NaAg₇Cr₈Hf₈S₃₂ (110) surface (space group Fmm2, no. 42) by DFT (r2SCAN) -> specific surface energy 0.6 J m-2
Sr₈Pd₂₃TaO₃₂ (011) surface (space group Imm2, no. 44) by DFT (r2SCAN) -> specific surface energy 1.4 J m-2
GdIrIn (space group P-62m, no. 189) by r2SCAN+rVV10 -> modulus of rigidity (G) 40 GPa, Young's modulus 108 GPa
LuYO₃ (space group P6₃/mmc, no. 194) by r2SCAN0 -> cell volume per atom 15 Å^3/atom